{"compound": "PtNa2H2", "space_group": "I4/mmm, no. 139", "method": "r²SCAN", "heat of formation [eV atom⁻¹]": -0.38}
{"compound": "AlSrHO2", "space_group": "Pmma, no. 51", "method": "r²SCAN", "heat of formation [eV atom⁻¹]": -2.50}
{"compound": "NbSbO4", "space_group": "Pnna, no. 52", "method": "r²SCAN", "heat of formation [eV atom⁻¹]": -2.30}
{"compound": "chalcopyrite cadmium germanium phosphide", "space_group": "I-42d, no. 122", "method": "r²SCAN", "heat of formation [eV atom⁻¹]": -0.17, "experimental value": "formation enthalpy = -97.2 kJ/mol"}